Computed values

compound & symmetry & system & theory & remark & result \\
\hline
Sb2Te3 (antimony telluride) & R-3m & tetradymite structure, [0001] tension, transverse and shear stresses relaxed & rev-vdW-DF2 & the same calculation in r2SCAN+rVV10 missed its lab check & ideal tensile strength (first maximum of the true stress) 1.26 GPa \\
Ge (germanium) & Fd-3m & ordered substitutional alloy with Bi occupying 1/16 of the Ge sites, electrically neutral F-43m cell of Ge15Bi, tensile test along [111], fully relaxed apart from the imposed strain & DFT (r2SCAN) & not checked against measurements; the structure may change to another form before the highest stress; earlier instabilities weren't tested & ideal tensile strength (first maximum of the true stress) 11.2 GPa; critical engineering strain ε_c at peak tensile stress 17.5 %; solute-induced relative change in the host's ideal strength in tension -22.9 % \\
Mo3Al & Pm-3n & Cr3Si-type structure, in tension along [100], other stresses relaxed & RPBE & the same calculation in r2SCAN missed its lab check; in r2SCAN an instability sets in before the peak & ideal tensile strength (first maximum of the true stress) 36.6 GPa \\
W (tungsten) & Im-3m & ordered substitutional alloy with Rh occupying 1/16 of the W sites, uncharged W15Rh ordered cell, symmetry Pm-3m, pulled along [100] under uniaxial stress & RPBE & not checked against measurements; earlier instabilities weren't tested & ideal tensile strength (first maximum of the true stress) 21.5 GPa; critical engineering strain ε_c at peak tensile stress 12.5 %; solute-induced relative change in the host's ideal strength in tension -21.4 % \\
(0001) twin boundary in WC-type TaN & - & tension normal to the boundary at 0 K, lateral lattice fixed, 16-site bicrystal, minimum width 2.9 Å, boundary spacing 11 Å, 520 eV cutoff & DFT (PBEsol) & not checked against measurements; usually a few % past an instability & ideal tensile strength (maximum normal stress) 85.4 GPa \\
Si3N4 (silicon nitride) & P31c & α-Si3N4-type, uniaxial tension along [10-10], other stresses relaxed & DFT (PBEsol) & the same calculation in r2SCAN missed its lab check & ideal tensile strength (first maximum of the true stress) 52.6 GPa \\
SiC (silicon carbide) & F-43m & stretched along [100] with all other stress components relaxed to a constant 4 GPa hydrostatic pressure, stress and strain in excess of their hydrostatic values & RPBE & not checked against measurements & ideal tensile strength (first maximum of the true stress) 92.5 GPa; critical engineering strain ε_c at peak tensile stress 32.5 % \\
GaAs & F-43m & ordered alloy with N on 1 of 8 As sites, neutral Ga8As7N cell of symmetry F-43m, in tension along [111], other stresses relaxed & RPBE & not checked against measurements; the structure may change to another form before the highest stress; earlier instabilities weren't tested; the guest probably rearranges at a first, lower peak & ideal tensile strength (a later, higher peak of the true stress) 7.33 GPa \\